Simulation summary

crystal; symmetry; method; E_form [eV atom⁻¹]
Sr2Rh2ZnIn; Ibam; DFT (r2SCAN); -0.39
SrAl2Se4; Cccm; r2SCAN+rVV10; -1.47
TiWZn; P4/nmm; DFT (r2SCAN); -0.06
CsNiH3; P63/mmc; DFT (r2SCAN); -0.26
ZrTi2Co2; Cmc21; DFT (r2SCAN); -0.15
SrNiGaGe2; I-4m2; DFT (r2SCAN); -0.42
Sr3Mg2Al9; Immm; DFT (r2SCAN); -0.21
LiBi3O4Br2; Amm2; DFT (r2SCAN); -1.44
Pb2CdNpO6; P21/c; r2SCAN+U; -1.99
BaGaSn; P-6m2; DFT (r2SCAN); -0.65
CoNiSb6; C2/m; DFT (r2SCAN); -0.13
Sr2Cu4Zn3Ga; P-4m2; DFT (r2SCAN); -0.17
Cu12ZnGa3; P4/mmm; DFT (r2SCAN); -0.09
C11H17NO4; Cc; r2SCAN+rVV10; -0.31
BaAgSb; P-6m2; r2SCAN+rVV10; -0.89
LaPd2Au2Zn; Cmmm; DFT (r2SCAN); -0.69
MnNi5Ga2; I4/mmm; DFT (r2SCAN); -0.26
Y2VNi9; P4/mmm; DFT (r2SCAN); -0.17
Na5AmTaP4; Cc; DFT (r2SCAN); -0.75
HfNbB2; Amm2; DFT (r2SCAN); -0.82
ZrNiC; P-62m; DFT (r2SCAN); -0.34
r-boron monosulfide; R-3m; r2SCAN+rVV10; -0.49
CsAgIn2Cl8; R-3; r2SCAN+rVV10; -1.46
Nb4V2Mo3; P-3m1; DFT (r2SCAN); -0.06